Computed values

Compound, Case, Functional, Remark, "log10 of the net rate per site in s⁻¹ at 150 °C, for this reaction in the absence of competing ones", "log10 of the net rate per site in s⁻¹ at 250 °C, for this reaction in the absence of competing ones", "log10 of the net rate per site in s⁻¹ at 350 °C, for this reaction in the absence of competing ones"
amorphous SiO₂ with 4.1 OH/nm², "reaction O-H* + Hf(NMe2)4 → O-Hf(NMe2)3* + HNMe2 (Hf(NMe2)4 = tetrakis(dimethylamido)hafnium) at a full inhibitor layer of CF3COOH (bound by CF3COOH + OH* → C2O2F3* + H2O; 3.4 per nm²), 1.45 nm² surface unit cell, gas-phase pressure of 10 Pa", transition-state theory on ωB97M-V//r2SCAN+rVV10, "not checked against measurements; from a constrained structure, not a true saddle; one patch of a glass that a learned potential made; the slab has a lower form; with estimated vibrations", -5.5, -5.5, -5.4